a free-standing (001) film of 6 cation layers cut from polar orthorhombic (Pca21) HfO2, polar axis c, 1×2 cell, with 2 × (OH⁻ added on the positive face and H⁺ added on the negative face), doped with 2 Sc for Hf and 1 O vacancy per 52 Å² cell, dopants in the outermost cation layer at the polarization's positive face / PBEsol on r2SCAN+rVV10 geometries (remark: not checked against measurements) / solution energy (taking up bixbyite Sc2O3 and giving off monoclinic HfO2) 0.037 eV per Sc